First-principles data

crystal  case  functional  remark  result
initially bare amorphous HfO2 surface after substitution of 2 Br for each of 0.8 O atoms per nm²  surface unit cell of 1.20 nm²  r2SCAN+rVV10  one patch of a glass that a learned potential made  ⟨q_Bader⟩ before modification, surface Hf sites taking up 1 added Br 2.68 e; q_Hf from Bader analysis, averaged over surface Hf with 1 bonded added Br, after modification 2.66 e; mean d(Hf–O) of intact back bonds, pre-modification, surface Hf receiving 1 added Br 2.149 Å; ⟨d(Hf–O)⟩ of the intact back bonds after modification for surface Hf bonded to 1 of the added Br atoms 2.116 Å
amorphous SiO2 with 4.1 OH per nm²  reaction O-H* + Ru(dmpd)2 → O-Ru(dmpd)* + Hdmpd (Ru(dmpd)2 = bis(2,4-dimethylpentadienyl)ruthenium) at a full inhibitor layer of bis(dimethylamino)dimethylsilane (bound by SiMe2(NMe2)2 + H* → SiC4H12N* + C2H7N; 2.1 per nm²), less one molecule per cell,, 1.45 nm² cell  r2SCAN+rVV10  one patch of a glass that a learned potential made; the reference layer relaxed to a lower form; the slab has a lower form  Bader charge of the reacting O atom at the transition state -1.43 e; Bader charge of the reacting H atom at the transition state 0.49 e; Bader charge of the reacting Ru atom at the transition state 0.88 e; Bader charge of the reacting C atom at the transition state -0.20 e
a-InGaZnO4 (cooling rate 3 K/ps)  O atom (bonded to 1 In and 2 Ga; 2.71 Å from the defect) at interstitial H (charge -1; as H on metal; nearest metals In at 1.8 Å, Ga at 2.1 Å, Ga at 2.6 Å, Ga at 2.8 Å and Ga at 2.8 Å)  HSE06 on r2SCAN geometries  such values missed their lab check; a learned potential made the glass; usually not the lowest form at this charge; includes a lasting rearrangement of the glass  oxygen-17 quadrupolar coupling C_Q 5.48 MHz
Si(CH3)(OC(CF3)(CHC(CF3)(O)))/Ru(0001)  -  rev-vdW-DF2  -  net adsorbate charge (Bader partitioning of the electron density) -0.61 e; ΔΦ_ads at an area of 1.59 nm² per adsorbate 0.00 eV; highest harmonic wavenumber of the adsorbate 3019 cm^-1